Simulation summary

Formula	Symmetry	Functional	Result
cubic BaCaAuBi	F-43m	HSE06	computed Eg^dir 1.03 eV; computed Eg (with SOC) 0.46 eV; computed smallest same-k valence-to-conduction gap with SOC 0.67 eV
Sr2Pd6InGe	C2/m	r²SCAN	maximum ρλ over the transport axes 32.3 ×10⁻¹⁶ Ω m²
monoclinic manganous pyrophosphate	P2₁/c	r²SCAN+U	average on-site plus induced spin moment μs per Mn 5 Bohr magnetons
monoclinic NiSi₃	P2₁/m	r²SCAN	lightness in the CIE L*a*b* color space 80; color coordinate a* -2; yellowness (b*) -5; C* (CIELAB color) 5
Sr3AcFe2O8	Amm2	r²SCAN+U	CBM effective mass 3.70 m_0
triclinic C₁₁H₉FN₂O₂	P-1	r²SCAN+rVV10	energy separation between the two highest valence bands 0.01 eV
tetragonal LuBiO₄	I4₁/a	r²SCAN	absolute value of the nuclear quadrupole coupling constant of bismuth 194 MHz; highest ν_NQR(Bi) 32.3 MHz; EFG tensor eigenvalue Vzz for O 12.8 ×10²¹ V/m²; EFG asymmetry parameter η at the O site 0.07; absolute value of the nuclear quadrupole coupling constant of oxygen 7.93 MHz; highest ν_NQR(O) 2.38 MHz
tetragonal Mg₃Au₂In	P4/mmm	r²SCAN	electronic density of states at the Fermi level N(EF) 0.30 per eV per atom